{"compound": "Yb-doped polar orthorhombic Hf0.5Zr0.5O2 (Pca2₁) with Yb on 6.25% of cation sites and charge-compensating vacancies on 1.56% of O sites", "system": "zero stress, one Hf15Zr15Yb2O63 special quasirandom structure (SQS)", "method": "HSE06 hybrid DFT", "remark": "not checked against measurements", "lattice parameter a [Å]": 5.264, "lattice constant b [Å]": 5.059, "lattice constant c [Å]": 5.097}
{"compound": "RhF on the (111) surface of rhodium precovered with 15.9 silicon atoms per nm²", "system": "slab area 1.01 × 10⁻¹⁴ cm² per cell", "method": "RPBE//rev-vdW-DF2", "remark": "the same calculation in rev-vdW-DF2 missed its lab check on clean surfaces", "ΔEf (vs. Rh(s), HF(g), H2(g)) [eV]": -0.62, "change in E_ads with respect to the pristine surface (positive = less strongly bound) [eV]": -1.62}
{"compound": "β-Ga2O3", "space_group": "C2/m", "system": "interstitial N, net spin 1 μB at charge +4 and 0 μB at charge +3", "method": "DD-r²SCAN", "remark": "the same atoms are lower as another defect; such values missed their lab check", "spectral width of the emission at T = 0 K (e⁻ capture, initial q = +4) [eV]": 0.71}
{"compound": "PF3* on Al/Ni-terminated NiAl(110) precovered with 4.9 Al(CH3)/nm²", "system": "slab area 1.64 × 10⁻¹⁴ cm² per cell", "method": "rev-vdW-DF2", "q_Bader(ads) [e]": -0.24, "ΔWF on adsorption [eV]": 0.14, "top harmonic vibrational frequency of the adsorbed species [cm^-1]": 774}
{"compound": "O dangling bond (backed by two Hf) near the interface of amorphous HfO2 on monolayer WSe2", "system": "depth in a-HfO2 = 1.4 Å, relative to interface 2", "method": "HISS", "remark": "one site in one model; one charge is only metastable; the same calculation in HSE06 missed its lab check", "Et − EV (0/-1, ML WSe2) [eV]": -1.18}
{"compound": "electron-impact fragmentation of free [ZnCl2]2 into the ZnCl2⁺ cation and the ZnCl2⁻ anion", "method": "ωB97M-V//ωB97X-D3(BJ)", "remark": "not checked against measurements", "thermodynamic threshold energy at 0 K [eV]": 11.53}
{"compound": "pristine Mo(110)", "system": "one impact of a neutral 35 eV Ar atom, incident along the normal, on a line that passes 0.87 Å from Mo at the top and 0.84 Å from Mo 2.1 Å below the top, slab at 0 K", "method": "r²SCAN molecular dynamics", "remark": "not checked against measurements; one trajectory, not a mean", "kinetic energy of the scattered Ar [eV]": 10.30, "E_f/Ei of the scattered Ar [%]": 29.4, "outgoing angle of the reflected argon atom with respect to the surface normal [degrees]": 20, "scattering angle θ of reflected argon (from the direction of incidence) [degrees]": 160}
{"compound": "clean copper (111) surface", "system": "ordered monolayer of the sulfonic acid C4H10O3S (R-SO3H → RSO3* + ½ H2, R = butyl)", "method": "r²SCAN+rVV10 on rev-vdW-DF2 geometries", "remark": "this kind of calculation missed its lab check", "most stable coverage by energy per molecule (among 3.64, 4.55 and 5.21) [molecules/nm²]": 4.55}
{"compound": "underdense amorphous InGaZnO4 of density 4.75 g/cm³", "system": "Zn atom (bonded to 3 O; to 4 O without the defect; 2.56 Å from the defect) at an O vacancy holding one H (charge +1; as H on metal; the missing O was bonded to 1 Ga and 3 Zn; nearest metals Ga at 1.7 Å, Zn at 2.0 Å, Zn at 2.3 Å, Zn at 2.6 Å and Ga at 3.8 Å)", "method": "HSE06 on r²SCAN geometries", "remark": "such values missed their lab check; a learned potential made the glass", "⁶⁷Zn NQCC (C_Q) [MHz]": 58.8}
{"compound": "amorphous indium-zinc oxide (1:1 In:Zn)", "system": "Zn atom (bonded to 4 O; 3.93 Å from the defect) at an O vacancy holding one H (charge +1; as H on metal; the missing O was bonded to 4 In; nearest metals In at 2.1 Å, In at 2.2 Å, In at 2.8 Å, Zn at 3.2 Å and In at 3.2 Å)", "method": "r2SCAN meta-GGA", "remark": "such values missed their lab check; a learned potential made the glass; includes a lasting rearrangement of the glass", "⁶⁷Zn NQCC (C_Q) [MHz]": 27.7, "ηQ": 0.75}
{"compound": "the gas-phase dissociative ionization e⁻ + GeF(NH2)2 → Ge(NH2)2⁺ + F + 2 e⁻", "method": "B2GP-PLYP-D3(BJ)//ωB97X-D3(BJ)", "remark": "not checked against measurements", "thermodynamic threshold energy at 0 K [eV]": 11.90}
{"compound": "a free-standing (110) film of 5 cation layers cut from tetragonal (P42/nmc) HfO2", "system": "indexed on a 3.6 × 3.6 × 5.2 Å cell, bare, held to its symmetry", "method": "r²SCAN+rVV10", "remark": "not checked against measurements", "parent-crystal ΔE vs. bulk monoclinic (P21/c) [meV per cation]": 127.8}
{"compound": "isolated system of one neutral beryllium atom and one neutral palladium atom", "system": "in the lowest electronic state located", "method": "scalar-relativistic r²SCAN", "energy of the highest occupied orbital at an internuclear distance of 0.125 Å [eV]": -4.01, "energy of the highest occupied orbital at an internuclear distance of 0.15 Å [eV]": -3.98, "energy of the highest occupied orbital at an internuclear distance of 0.2 Å [eV]": -3.91, "energy of the highest occupied orbital at an internuclear distance of 0.25 Å [eV]": -3.95, "energy of the highest occupied orbital at an internuclear distance of 0.3 Å [eV]": -4.18, "energy of the highest occupied orbital at an internuclear distance of 0.35 Å [eV]": -4.19}
{"compound": "abstraction TaBr5(g) + H(g) → TaBr4(g) + HBr(g)", "method": "PW6B95-D3(BJ)//ωB97X-D3(BJ)", "remark": "the same calculation in ωB97M-V missed its lab check on transition metals' reaction enthalpies; strong spin-orbit coupling is left out", "ΔH_rxn at 298 K [kJ/mol]": -86.8}
{"compound": "amorphous In-Ga-Zn oxide (In:Ga:Zn = 1:2:1)", "system": "O atom (bonded to 1 In, 2 Ga and 1 Zn; 3.39 Å from the defect) at an O vacancy holding one H (charge -1; as H on metal; the missing O was bonded to 1 In, 2 Ga and 1 Zn; nearest metals Ga at 1.6 Å, In at 1.8 Å, Ga at 2.1 Å, Zn at 2.6 Å and Zn at 3.6 Å)", "method": "r2SCAN meta-GGA", "remark": "such values missed their lab check; a learned potential made the glass; metals trap two of the electrons, and in HSE06 such forms are almost never as stable as charge +1", "C_Q(¹⁷O) [MHz]": -1.97, "ηQ": 0.52}
{"compound": "fluorinated (110) face of rutile-phase SnO2 carrying 9.3 fluorine atoms per square nanometer", "system": "reaction Sn* + F* + Al(CH3)3(g) → Sn(CH3)* + AlF(CH3)2(g) at a top Sn atom (originally bonded to 5 O and 1 F), periodic surface cell, 1.29 nm² in area", "method": "RPBE//r²SCAN+rVV10", "remark": "not checked against measurements; a state may be metastable; sensitive to the slab's thickness", "energy of reaction for ligand uptake [eV]": -1.45}